Calculated properties

Sr3BaTe2Br4 (No. 6) by r2SCAN+D3(BJ) => volume 38.2 Å³ per atom
IrLiSe2 (No. 166), (11-20) in-plane biaxial strain of +3% by revPBE0 => calculated band gap 2.38 eV